Computed values

Task: estimate the DFT-HSE06 result for the Zn(Al) defect in AlB2 [No. 191] (substituted fraction x = 1/8).
Answer: density of states within about 0.4 eV of the Fermi level 0.095 states/eV per atom

Task: estimate the DFT-r2SCAN result for the Zn(Au) defect in AuPtTi6 [No. 200] (substituted fraction x = 1/4).
Answer: density of states within about 0.4 eV of the Fermi level 1.103 states/eV per atom

Q: What does r2SCAN+D3(BJ)-ATM give for Ge2IrTi2 [No. 12]?
A: The density of states within about 0.4 eV of the Fermi level is 0.579 states/eV per atom.

Q: What does DFT-PBEsol give for La substituting for Y in Y2MnGa8 [Cmmm] (1 in 6)?
A: The density of states within about 0.4 eV of the Fermi level is 0.490 states/eV per atom, the spin polarisation near the Fermi level is -30.62 %, the net spin moment of the cell is 5.025 μB and the largest spin moment on one atom is 1.846 μB.

Task: estimate the DFT (LDA) result for Bi2Te3-type In2Te3.
Answer: density of states within about 0.4 eV of the Fermi level 0.381 states/eV per atom

Q: What does WC give for Pd substituting for Au (site 2 of 4) in Au9AgIn2 [P4/mmm] (1 in 18)?
A: The density of states within about 0.4 eV of the Fermi level is 0.309 states/eV per atom.

Q: What does DFT-r2SCAN give for As3Sc4Te3Y2 [No. 2]?
A: The density of states within about 0.4 eV of the Fermi level is 0.445 states/eV per atom and the energy of mixing from Sc2AsTe and Y2AsTe in the R-3m structure is 15.21 meV/atom.

Q: What does DFT-PBEsol give for the neutral V(Ag) defect (site 1 of 5) in Ag12GaSn3 [No. 123] (32 atoms/cell)?
A: The density of states within about 0.4 eV of the Fermi level is 0.310 states/eV per atom.

Task: estimate the DFT-PBEsol result for Al2CuNi3Ti2 [No. 156].
Answer: density of states within about 0.4 eV of the Fermi level 0.605 states/eV per atom

Task: estimate the HSEsol result for Mg substituting for Al in Cu3Al [Pmmn] (1 in 8).
Answer: density of states within about 0.4 eV of the Fermi level 0.249 states/eV per atom

Q: What does N12 give for Ag2CaIn5 [No. 71]?
A: The density of states within about 0.4 eV of the Fermi level is 0.338 states/eV per atom.

Q: What does r2SCAN+SOC give for the neutral H(i) defect in AlCuNb [No. 107] (27 atoms/cell)?
A: The density of states within about 0.4 eV of the Fermi level is 0.364 states/eV per atom.

Q: What does DFT-r2SCAN give for the neutral La(i) defect in La3N6W2 [No. 139] (33 atoms/cell)?
A: The density of states within about 0.4 eV of the Fermi level is 0.313 states/eV per atom.

Q: What does HSE12s give for the neutral O(i) defect in CCo2HfSi [No. 63] (30 atoms/cell)?
A: The density of states within about 0.4 eV of the Fermi level is 0.433 states/eV per atom.

Task: estimate the OFR2 result for a neutral B interstitial in Mg2RuPt9 [P4/mmm] (24-atom cell).
Answer: density of states within about 0.4 eV of the Fermi level 0.876 states/eV per atom

Task: estimate the DFT-PBEsol result for Hf3TaMn2Au18 [I4mm].
Answer: density of states within about 0.4 eV of the Fermi level 0.899 states/eV per atom, spin polarisation near the Fermi level -15.98 %, largest spin moment on one atom 4.247 μB and energy of mixing from Hf2MnAu9 and Ta2MnAu9 in the P4/mmm structure -1.257 meV/atom

Q: What does SCAN+rVV10 give for T2-B2SiTa5 [No. 140]?
A: The density of states within about 0.4 eV of the Fermi level is 0.320 states/eV per atom.

Task: estimate the DFT (LDA) result for the neutral Bi(i) defect in Bi2InTe4 [No. 166] (28 atoms/cell).
Answer: density of states within about 0.4 eV of the Fermi level 0.267 states/eV per atom

Q: What does DFT-HSE06 give for Au2InZr3 [No. 123]?
A: The density of states within about 0.4 eV of the Fermi level is 0.724 states/eV per atom.

Q: What does DFT-r2SCAN give for a sheet of AgP2F12 (remark: doubtful: the average over energy may be far from the value at the Fermi level itself, and can even change the other way)?
A: The density of states within about 0.4 eV of the Fermi level is 0.192 states/eV per atom.

Task: estimate the DFT-HSE06 result for PtPd6Au2 [C2/m].
Answer: density of states within about 0.4 eV of the Fermi level 1.002 states/eV per atom

Q: What does r2SCAN+rVV10 give for CoCuNiSi [No. 216]?
A: The density of states within about 0.4 eV of the Fermi level is 0.508 states/eV per atom, the spin polarisation near the Fermi level is -17.04 % and the largest spin moment on one atom is 1.111 μB.

Task: estimate the DFT-r2SCAN result for the Si(In) defect (next to 8 In and 4 Sn) in In3Sn4 [No. 139] (substituted fraction x = 1/15).
Answer: density of states within about 0.4 eV of the Fermi level 0.457 states/eV per atom

Q: What does DFT-HSE06 give for the Sc(Hf) defect in CoHf3Sb2Zr3 [No. 189] (doped with 11.1% scandium)?
A: The density of states within about 0.4 eV of the Fermi level is 0.555 states/eV per atom.